{"formula": "LiOH", "sg": "#129", "case": "-2.4% uniaxial strain along [110]", "xc": "PET-MAD-S 1.6+D3(BJ) (machine-learned potential)", "E_strain [meV/atom]": 1.247, "axial stress under uniaxial loading (tensile positive) [GPa]": -1.966}
{"formula": "Co₂NiCu", "sg": "#25", "case": "-3.6% biaxial strain in the (001) plane", "xc": "MACE-MPA-0 (machine-learned potential)", "E_strain [meV/atom]": 31.97, "average in-plane normal stress (+ tensile, − compressive) [GPa]": -13.76}
{"formula": "hexagonal MoTe₂", "case": "+2% uniaxial strain along [11-20], other dimensions held", "xc": "rev-vdW-DF2", "E_strain [meV/atom]": 3.567, "axial stress under uniaxial loading (tensile positive) [GPa]": 2.296}
{"formula": "H₄SnN₂F₂", "sg": "#12", "case": "+2.25% shear strain between [001] and [010]", "xc": "DFT-LDA", "E_strain [meV/atom]": -0.038, "tangential stress [GPa]": -0.049}
{"formula": "BiTeCl", "sg": "#186", "case": "+1.5% uniaxial strain along [0001]", "xc": "MACE-MPA-0+D3(BJ) (machine-learned potential)", "E_strain [meV/atom]": 0.521, "axial stress under uniaxial loading (tensile positive) [GPa]": 0.340}
{"formula": "ordered WS₁.₅Se₀.₅", "case": "2D form, +4% uniaxial strain along a shortest lattice vector", "xc": "vdW-DF-cx", "E_strain [meV/atom]": 18.25, "σ2D (uniaxial, tensile positive) [N/m]": 4.817}
{"formula": "CuSnO₂", "sg": "#99", "case": "-3.6% biaxial strain in the (001) plane", "xc": "PBE+D3(BJ)", "remark": "doubtful", "E_strain [meV/atom]": 28.23, "average in-plane normal stress (+ tensile, − compressive) [GPa]": -8.576}
{"formula": "CuPt-ordered In2AsSb", "sg": "R3m", "case": "-1.5% biaxial strain in the (10-10) plane", "xc": "CHGNet 0.3.0 (machine-learned potential)", "E_strain [meV/atom]": 0.168, "average in-plane normal stress (+ tensile, − compressive) [GPa]": -0.040}
{"formula": "In₃SbP₂", "sg": "#119", "case": "-0.5% biaxial strain in the (110) plane", "xc": "r2SCAN meta-GGA", "E_strain [meV/atom]": 0.370, "average in-plane normal stress (+ tensile, − compressive) [GPa]": -0.415}
{"formula": "wurtzite MgTe", "sg": "P63mc", "case": "+1% biaxial strain in the (11-20) plane", "xc": "PET-MAD-S 1.6 (machine-learned potential)", "E_strain [meV/atom]": 1.222, "average in-plane normal stress (+ tensile, − compressive) [GPa]": 0.554}
{"formula": "β-InSe", "case": "-0.8% biaxial strain in the (0001) plane", "xc": "DFT-LDA", "E_strain [meV/atom]": 0.959, "average in-plane normal stress (+ tensile, − compressive) [GPa]": -0.694}
{"formula": "tsumoite (BiTe)", "case": "+3% shear strain between [0001] and [1-100]", "xc": "MACE-MPA-0+D3(BJ) (machine-learned potential)", "E_strain [meV/atom]": 2.620, "tangential stress [GPa]": 0.823}
{"formula": "TiSiC₂", "sg": "#160", "case": "-0.8% uniaxial strain along [11-20]", "xc": "MACE-MPA-0 (machine-learned potential)", "E_strain [meV/atom]": 0.381, "axial stress under uniaxial loading (tensile positive) [GPa]": -1.343}
{"formula": "BaSr₂Sn₃O₉", "sg": "#123", "case": "-1.6% biaxial strain in the (001) plane", "xc": "rigid-ion Morse (force field)", "E_strain [meV/atom]": 7.216, "average in-plane normal stress (+ tensile, − compressive) [GPa]": -5.472}
{"formula": "half-Heusler LuNiBi", "case": "-1.5% biaxial strain in the (001) plane, other dimensions held", "xc": "DFT (PBE)", "E_strain [meV/atom]": 6.610, "average in-plane normal stress (+ tensile, − compressive) [GPa]": -3.256}
{"formula": "La3Sc3Tl2C2", "sg": "P-4m2", "case": "+1.5% biaxial strain in the (001) plane", "xc": "PET-OMat-S (machine-learned potential)", "E_strain [meV/atom]": 3.856, "average in-plane normal stress (+ tensile, − compressive) [GPa]": 1.699}
{"formula": "In₄Ga₂P₃Sb₃", "sg": "#8", "case": "-0.8% biaxial strain in the (001) plane", "xc": "DFT-LDA", "E_strain [meV/atom]": 1.072, "average in-plane normal stress (+ tensile, − compressive) [GPa]": -0.800}
{"formula": "Ge4Si", "sg": "C2/m", "case": "+1.6% biaxial strain in the (100) plane, other dimensions held", "xc": "GFN1-xTB (tight binding)", "E_strain [meV/atom]": 6.137, "average in-plane normal stress (+ tensile, − compressive) [GPa]": 2.463}
{"formula": "InGa₂AlO₆", "sg": "#8", "case": "+0.75% biaxial strain in the (010) plane", "xc": "SevenNet-l3i5 (machine-learned potential)", "E_strain [meV/atom]": 1.180, "average in-plane normal stress (+ tensile, − compressive) [GPa]": 2.166}
{"formula": "ScAlGa6O12", "sg": "P1", "case": "+1.5% biaxial strain in the (001) plane, other dimensions held", "xc": "PET-MAD-S 1.6 (machine-learned potential)", "E_strain [meV/atom]": 5.718, "average in-plane normal stress (+ tensile, − compressive) [GPa]": 5.553}
{"formula": "ordered Hf₀.₅Zr₀.₅O₂", "sg": "#115", "case": "-0.8% uniaxial strain along [110]", "xc": "DFT (PBE)", "E_strain [meV/atom]": 1.019, "axial stress under uniaxial loading (tensile positive) [GPa]": -3.281}
{"formula": "CsAu₃Se₂", "sg": "#164", "case": "-1.5% biaxial strain in the (10-10) plane", "xc": "r2SCAN meta-GGA", "E_strain [meV/atom]": 0.617, "average in-plane normal stress (+ tensile, − compressive) [GPa]": -0.217}
{"formula": "WMoSTe₃", "sg": "#156", "case": "+2.4% biaxial strain in the (0001) plane, other dimensions held", "xc": "rev-vdW-DF2", "E_strain [meV/atom]": 13.72, "average in-plane normal stress (+ tensile, − compressive) [GPa]": 3.786}
{"formula": "Cu₂SiO₄", "sg": "#141", "case": "+1.5% uniaxial strain along [001], other dimensions held", "xc": "MACE-MPA-0 (machine-learned potential)", "remark": "doubtful: it relaxed to a cell whose proportions differ from the given one's by over 8%", "E_strain [meV/atom]": 0.410, "axial stress under uniaxial loading (tensile positive) [GPa]": 0.730}